{"compound": "a-InGaZnO (In:Ga:Zn = 1:3:2)", "system": "O atom (neighbours Ga at 1.84 Å (which has 3 O), Zn at 1.94 Å (4 O), Ga at 2.17 Å (5 O), In at 2.28 Å (5 O); 2.93 Å from the defect) at interstitial H (charge -1; as H on metal; nearest metals Ga at 1.6 Å, Zn at 1.8 Å, Ga at 3.1 Å, In at 3.2 Å and Ga at 3.3 Å)", "method": "HSE06 ΔSCF on r²SCAN geometries", "remark": "not checked against measurements; a learned potential made the glass; usually not the lowest form at this charge; without the cell's charged background, about 0.2 eV higher per unit of positive charge", "core-level O 1s binding-energy shift (relative to its element's mean in the defect-free film) [eV]": -0.05}